crystal & symmetry & system & theory & remark & result & experiment \\
\hline
gamma-lithium aluminate & - & - & DFT-PBE & - & lattice constant a 5.229 Å; lattice constant c 6.303 Å & a = 5.169, c = 6.268 Å (γ, tetragonal) \\
(11$\bar{2}$0)-oriented ordered Cs$_{0.5}$Rb$_{0.5}$Cl$_{0.5}$I$_{0.5}$ surface & R3m, rhombohedral & 7.7 Å film & LAK & - & ionization potential 5.3 eV & - \\
ordered AlP$_{0.25}$As$_{0.5}$Sb$_{0.25}$ & P$\bar{4}$2m, tetragonal & Te-for-P substitution (Te$_\text{P}$), 1 in 4 & DFT-PBE & - & substitution energy 1.1 eV & - \\
C2 Si1 Ti1 & Cm, monoclinic & As-for-C substitution (As$_\text{C}$) (site 8 of 8), 1 in 24 & DFT-r2SCAN & - & net spin moment of the cell 1 μB; largest spin moment on one atom 0.102 μB & - \\
Co6 Mn1 Pt1 & P4/mmm, tetragonal & - & DFT-PBE & doubtful: it includes the strain energy of another functional's geometry & formation energy 0.1 eV/atom & - \\
Ga2Al3As5 & Cm & - & DFT-r2SCAN & - & calculated band gap 1.5 eV & - \\
δ-AuSn & - & Cd-for-Sn substitution (Cd$_\text{Sn}$), 1 in 16 & BLYP & doubtful: it includes the strain energy of another functional's geometry & substitution energy -0.2 eV & - \\
(110)-oriented tetragonal rutile tin dioxide surface & - & 6.8 Å film & HSE06@PBE & - & electron affinity 6.4 eV & SnO2 (P42/mnm): electron affinity = 4.5 eV \\